MgZnS$_{2}$ [I$\bar{4}$2d, tetragonal], at 2 GPa by PBEsol => average volume per atom 20.3 Å³/atom
Ca$_{3}$LaFe$_{4}$C$_{4}$ [I4mm, tetragonal], -1.5% biaxial strain in the (100) plane, other dimensions held by SevenNet-0 (machine-learned potential) => lowest optical phonon frequency at Γ (imaginary shown as negative) 66.88 1/cm
ZnTe [P6$_{4}$22, hexagonal] by DD-r²SCANH => calculated electronic band gap 1.38 eV [expt.: ZnTe (cubic, F-43m): band gap 2.26 eV (300 K)]
Pt2IBr3 [P1], -2% biaxial strain in the (001) plane by PBEsol => average volume per atom 28.2 Å³/atom
Ge$_{3}$Si [R3m, rhombohedral], +1% biaxial strain in the (0001) plane by AM05 => calculated electronic band gap 0.20 eV
SnTi$_{2}$Te$_{6}$ [C2/m, monoclinic] by LDA (remark: doubtful: it includes the strain energy of another functional's geometry) => E$_{form}$ -0.46 eV per atom
C$_{5}$N$_{4}$ [R3c, rhombohedral], at 2 GPa by PBEsol+D3(BJ) => lowest optical phonon frequency at Γ (imaginary shown as negative) 73.08 1/cm
TiRuCuSn [I$\bar{4}$m2, tetragonal] by HSE06 (remark: doubtful: it includes the strain energy of another functional's geometry) => E$_{form}$ -0.35 eV per atom
MgAgInTe3 [Cm] by HSE06 => E$_{form}$ -0.61 eV per atom
ZrTa2MoSi2 [Cm] by WC => near-Fermi-level density of states (DOS, window half-width ≈ 0.2 eV) 0.616 states/eV per atom
Cd$_{2}$Ge$_{2}$P$_{3}$Sb [C2, monoclinic] by HSE06 => average electron effective mass 0.09 mₑ
TaWInC [P$\bar{6}$m2, hexagonal] by PBEsol => E$_{form}$ -0.16 eV per atom